DFT results

At the DFT (r2SCAN) level, cubic C1 In2 La6 (space group Fm-3m) (remark: the magnetic order is undecided) shows a net magnetic moment μ of 0.14 Bohr magnetons per atom.
According to DFT (r2SCAN), double perovskite Sr2AlSbO6 has a net magnetic moment μ of 0.00 Bohr magnetons per atom.
According to r²SCAN+rVV10, tetragonal barium tritelluride (BaTe3) (space group P-421m) has a net magnetic moment μ of 0.00 Bohr magnetons per atom.
At the DFT (r2SCAN) level, TaV2C (space group Cmcm) shows a net magnetic moment μ of 0.00 Bohr magnetons per atom.
According to DFT (r2SCAN), tetragonal Nb1 O6 Ti2 (space group P42/mnm) has a net magnetic moment μ of 0.11 Bohr magnetons per atom.
According to DFT (r2SCAN), cubic Ga2 O1 Ti6 (space group Fm-3m) has a net magnetic moment μ of 0.00 Bohr magnetons per atom.
At the DFT (r2SCAN) level, monoclinic tristrontium tungstate (Sr3WO6) (space group P21/c) shows a net magnetic moment μ of 0.00 Bohr magnetons per atom.
According to DFT (r2SCAN), orthorhombic Fe1 Ge3 Mn2 (space group Cmmm) has a net magnetic moment μ of 1.03 Bohr magnetons per atom.